DFT results

compound	space group	case	theory	result
CoRh3Cu4Al8	Imm2	-	TM	electronic DOS in a window of about ±0.4 eV centered on the Fermi energy 0.133 states/eV per atom
Sc3RhGaAl2Sn2	Amm2	-	AM05	electronic DOS in a window of about ±0.4 eV centered on the Fermi energy 0.391 states/eV per atom
Ba2SrAu	P4/mmm	-	GGA-PBEsol	electronic DOS in a window of about ±0.4 eV centered on the Fermi energy 1.025 states/eV per atom
MnAsSe4	-	free-standing 2D crystal	GGA-PBEsol	electronic DOS in a window of about ±0.4 eV centered on the Fermi energy 0.354 states/eV per atom; spin polarisation of the electronic states near the Fermi level 0.15 %; largest single-site spin moment (m_max) 2.576 μB